Simulation summary

* amorphous InGaZnO4 of low density (5.24 g/cm³), Zn atom (bonded to 4 O; to 3 O without the defect; 2.79 Å from the defect) at interstitial H (charge -1; as a hydroxyl; nearest metals Ga at 2.5 Å, In at 2.6 Å, Zn at 2.8 Å, In at 3.0 Å and In at 3.1 Å): r2SCAN (remark: such values missed their lab check; a learned potential made the glass; metals trap two of the electrons, and in HSE06 such forms are almost never as stable as charge +1) ⁶⁷Zn NQCC (C_Q) 46.8 MHz, quadrupolar asymmetry 0.52